DFT results

1. monoclinic ordered Ga₃.₅Al₀.₅N₃P in Pm: HISS calculated largest spacing between adjacent energy levels near the Fermi level 1.024 eV, calculated electronic gap between occupied and empty levels 1.024 eV
2. (1 0 0) orthorhombic Ni₃Cu₂Al₅ surface in Cmmm, 6.1 Å thick film: PBEsol average DOS within approximately ±0.2 eV of the Fermi level 0.456 states/eV per atom
3. Ta₃In, (110)-oriented film, ≈7 Å thick, In → Cd substitution at the outermost In sites: PBEsol average distance from each atom to its closest neighbor 2.782 Å, geometric thickness (center to center of the outermost atoms) 5.236 Å, minimum distance d_min from a substitution site to any atom in the rest of the slab 3.012 Å
4. orthorhombic Cu₅AuAg₂In₆Sn₂ in Fmm2: r2SCAN ρ 9.002 g/cm^3, average distance from each atom to its closest neighbor 2.677 Å, a-axis lattice constant 7.117 Å, unit-cell parameter b 8.543 Å, cell length c 20.11 Å, mean bond length at the Au site for 9-fold coordination 2.826 Å
5. akimotoite (MgSiO₃) in R3̄, Re_Si defect, 1/8 substitution: PBEsol net magnetic moment of the simulation cell (spin only) 3 μB
6. Ca2MgAu3Al4 in C222, Ge substituting for Al (site 3 of 3), 1 in 12: r2SCAN a-axis lattice constant 6.040 Å, unit-cell parameter b 6.050 Å, cell length c 11.23 Å, mean dopant-site bond length (CN = 5) 2.713 Å, atomic volume change ΔΩ/Ω0 -0.146 %
7. orthorhombic CaZn in Cmcm, neutral V_Zn defect, 24 atoms per supercell: SOGGA11 average DOS within approximately ±0.4 eV of the Fermi level 0.794 states/eV per atom
8. tetragonal YCu₂O₄ in I4₁/a: HLE17 average DOS within approximately ±0.4 eV of the Fermi level 0.260 states/eV per atom, spin polarisation of the electronic states near the Fermi level 69.14 %, maximum site-projected spin moment 0.275 μB
9. lacunar spinel V₄GeSe₈: r2SCAN net magnetic moment μ 0.34 μB per atom
10. monoclinic ordered Cd₀.₅Hg₀.₅S₀.₅Se₀.₅ in Pm, Zn_Cd defect (site 1 of 2), 1/8 substitution: r2SCAN substitution energy E_sub -0.18 eV
11. cubic Sr₂MgAg in Fm3̄m, Ba_Sr defect, 1/16 substitution: PBEsol substitution energy E_sub 0.03 eV
12. NbW3S6Se2 in P3m1, neutral Nb vacancy, 48-atom cell, from the pure elements: rVV10 ΔEf 5.11 eV
13. tetragonal La₂YRh₄Sb₃ in P4̄m2: r2SCAN a-axis lattice constant 4.421 Å, cell length c 11.38 Å
14. (101̄1) rhombohedral Co₂ZnSn₄ surface in R3̄m, 3.6 Å thick film: MACE-MPA-0 (machine-learned potential) surface energy per unit area 0.74 J/m2
15. (1 1 0) tetragonal Ti₂ZnAl surface in P4/mmm, 5.9 Å thick film: MS1 average DOS within approximately ±0.2 eV of the Fermi level 1.123 states/eV per atom
16. (1 0 0) tetragonal Ti₆C₂N surface in P4₂/mnm, 9.9 Å thick film: LDA calculated band gap Eg 0.00 eV
17. MgHg2S3 in Cmc21: PBEsol volume 24.4 Å³/atom
18. tetragonal SrMg₆Ag₂ in P4/mmm, K_Sr defect, 1/4 substitution: PBEsol substitution energy E_sub 1.33 eV
19. Li, (0001) film, about 15 Å thick, with Mn for the outermost Li: r2SCAN+SOC average DOS within approximately ±0.2 eV of the Fermi level 0.547 states/eV per atom, maximum site-projected spin moment 4.236 μB, max. abs. orbital moment on a single atom 0.005 μB
20. monoclinic NbW₂S₃Te₃ in Cm: TASK average DOS within approximately ±0.2 eV of the Fermi level 0.358 states/eV per atom
21. orthorhombic ordered Sc₀.₄In₀.₄Ga₀.₂N in Immm, Ti_Sc defect, 1/6 substitution: r2SCAN+rVV10 calculated largest spacing between adjacent energy levels near the Fermi level 1.171 eV, calculated electronic gap between occupied and empty levels 0.000 eV
22. orthorhombic CsH₂I in Pmmn, S_I defect, 1/8 substitution: PBEsol+D3(BJ) calculated largest spacing between adjacent energy levels near the Fermi level 3.310 eV, calculated electronic gap between occupied and empty levels 0.275 eV
23. rhombohedral CsZnCdBO₃Cl₂ in R3: PBEsol+D3 heat of formation -1.87 eV atom⁻¹
24. Ti3In in Fm-3m, (110) surface, 9.3 Å film: PBEsol+SOC (remark: doubtful: the cells may differ in a second way, such as a distortion that only some of them made, so their differences needn't come from the stated change) surface energy per unit area 1.53 J/m2
25. cubic MgRhCoSi in F4̄3m: vdW-DF3-opt2 calculated band gap Eg 0.00 eV
26. CaAuP in P63/mmc: rSCAN calculated electronic gap between occupied and empty levels 0.000 eV
27. (1 0 0) tetragonal La₂Ni₂In surface in P4/mbm, 3.8 Å thick film: PET-MAD-S 1.6 (machine-learned potential) surface energy per unit area 1.02 J/m2
28. RhAl8 in I4/mmm, (100) surface, 8.4 Å film: r2SCAN+SOC surface energy per unit area 1.07 J/m2
29. (112̄0) trigonal NaTl₂CrCl₆ surface in P3̄m1, 10.3 Å thick film: PBEsol maximum site-projected spin moment 2.722 μB
30. Mg3Cd2Zn3O8 in Cm, N substituting for O (site 4 of 8), 1 in 16: r2SCAN a-axis lattice constant 22.24 Å, unit-cell parameter b 3.341 Å, cell length c 5.750 Å, mean dopant-site bond length (CN = 4) 2.032 Å, atomic volume change ΔΩ/Ω0 0.702 %
31. TeO3 in R-3c, In substituting for Te, 1 in 8: HSE06 substitution energy E_sub 5.58 eV
32. triclinic Si₇C₃Ge₄ in P1, Sn_Si defect (site 6 of 7), 1/14 substitution: HSE06 average DOS within approximately ±0.4 eV of the Fermi level 0.036 states/eV per atom